First-principles data

compound, space group, functional, remark, result
ErMnFe₄, F4̄3m, PET-OMat-S (machine-learned potential), -, arithmetic mean of the Voigt and Reuss shear moduli 56.69 GPa; Young's modulus (Voigt–Reuss–Hill average) 139.2 GPa; elastic constant C11 153.2 GPa; elastic constant C12 50.94 GPa; elastic constant C44 60.75 GPa; polycrystalline Poisson's ratio ν (Hill average) 0.227
SrScIn, P4/nmm, PET-OMAD-S (machine-learned potential), -, arithmetic mean of the Voigt and Reuss shear moduli 17.72 GPa; Young's modulus (Voigt–Reuss–Hill average) 45.24 GPa; elastic constant C11 62.92 GPa; elastic constant C12 9.39 GPa; elastic constant C13 27.22 GPa; elastic constant C33 50.24 GPa
Cs2SeF4Cl2, I4/m, DFT (PBEsol), doubtful: the result may have an error that comes from the set-up or the analysis, arithmetic mean of the Voigt and Reuss shear moduli 3.86 GPa; Young's modulus (Voigt–Reuss–Hill average) 8.04 GPa; elastic constant C11 12.93 GPa; elastic constant C12 -1.44 GPa; elastic constant C13 -0.98 GPa; elastic constant C33 7.93 GPa
Hg₂SnGeAs₂P₂, C2, PET-MAD-S 1.6 (machine-learned potential), -, "arithmetic mean of the Voigt and Reuss shear moduli 28.64 GPa; Young's modulus (Voigt–Reuss–Hill average) 74.63 GPa; maximum zone-centre phonon frequency ω_max of the modelled cell 332.2 cm-1; E_mix (ref. Hg₂SnGeP₄ and Hg₂SnGeAs₄, both I4̄) 3.061 meV/atom; polycrystalline Poisson's ratio ν (Hill average) 0.303; aggregate compressional wave velocity VP 3.922 km s⁻¹"
B₃N₂P, I4̄m2, DFT (PBEsol), -, arithmetic mean of the Voigt and Reuss shear moduli 252.3 GPa; Young's modulus (Voigt–Reuss–Hill average) 579.2 GPa; elastic constant C11 612.9 GPa; elastic constant C12 51.48 GPa; elastic constant C13 143.1 GPa
Rb3LaBr6, R-3, SevenNet-0 (machine-learned potential), -, arithmetic mean of the Voigt and Reuss shear moduli 2.55 GPa; Young's modulus (Voigt–Reuss–Hill average) 6.96 GPa; elastic constant C11 12.00 GPa; elastic constant C12 7.43 GPa; elastic constant C13 6.73 GPa; elastic constant C33 10.58 GPa
LaRh₂Si₂C, I4/mmm, MACE-MPA-0 (machine-learned potential), -, arithmetic mean of the Voigt and Reuss shear moduli 61.13 GPa; Young's modulus (Voigt–Reuss–Hill average) 161.6 GPa; elastic constant C11 213.3 GPa; elastic constant C12 129.9 GPa; elastic constant C13 101.3 GPa; elastic constant C33 266.9 GPa
gallium(III) phosphate, I4̄, DFT (PBEsol), -, arithmetic mean of the Voigt and Reuss shear moduli 18.50 GPa; Young's modulus (Voigt–Reuss–Hill average) 44.04 GPa; elastic constant C11 55.76 GPa; elastic constant C12 -10.77 GPa; elastic constant C13 20.22 GPa